[r2SCAN-D4//ωB97X-D3(BJ)] initial complex formed between Hf(CH₃O)(OH)₃ and H₂O in the gas phase before protolytic cleavage to Hf(OH)₄ and CH₃OH, singlet (remark: not checked against measurements): ΔH(298 K) relative to separated reactants = -54.2 kJ/mol
[optB88-vdW//rev-vdW-DF2] decomposition of adsorbed SiH₃N(CH₃)₂ to adsorbed N(CH₃)₂ and adsorbed SiH₃ on Si/Ti-terminated Ti₅Si₃(0001) (remark: the same calculation in rev-vdW-DF2 missed its lab check; the program warned about an electronic state; it probably has a faster way to split): barrier height from the adsorbed reactant to the transition state = 0.60 eV, saddle-point energy with respect to the gaseous reactant = -2.37 eV
[r2SCAN+rVV10] unsupported slab model of β-Ga₂O₃(100) built from 6 cation layers of the C2/m crystal, indexed on a 12.2 × 3.0 × 5.8 Å cell, 2×1 cell, bare, doped with 1 Al for Ga per 35 Å² cell, dopants in the outermost cation layer (remark: this method missed its lab check): E(Al in the given layer) − E(Al at the film center) = 0.168 eV per Al
[rev-vdW-DF2] reaction Al(CH3)2Cl* → Al(CH3)2* + Cl* on Al-terminated θ-CuAl2(001) precovered with 3.8 (Cp) per nm², 1.83 nm² cell (remark: this method missed its lab check on clean surfaces' barriers; the barrier may be far too high, as the path may not begin at the reactant's lowest pose; the surface itself rearranges; the layer rearranges into a higher form than its reference, and a lower one may exist; the search may have missed a lower arrangement of the layer; only an estimate, as no saddle converged; it binds differently on the clean surface; the clean surface's cell may differ in width): ΔΔE_TS (covered − clean, each vs. gas phase) = 1.20 eV